Calculated properties

Crystal  Case  Method  Result
AlClI adsorbed on Al/Cu-terminated θ-CuAl2(101)  -  rev-vdW-DF2  shortest bond from adsorbate Al to surface Cu 2.35 Å; shortest bond from adsorbate Al to surface Al 2.75 Å; shortest bond from adsorbate I to surface Al 2.97 Å; Al-Cl bond length within the adsorbate 2.12 Å; Al-I bond length within the adsorbate 2.64 Å
AlH(Me-amd) adsorbed on Al/Cu-terminated η2-CuAl(001) (axes b < c < a)  Me-amd: N,N'-dimethylacetamidinate  rev-vdW-DF2  shortest bond from adsorbate Al to surface Cu 2.41 Å; shortest bond from adsorbate Al to surface Al 2.88 Å; shortest bond from adsorbate N to surface Al 1.98 Å; shortest bond from adsorbate C to surface Al 2.08 Å; Al-N bond length within the adsorbate 1.96 Å; longest C-N bond length within the adsorbate 1.55 Å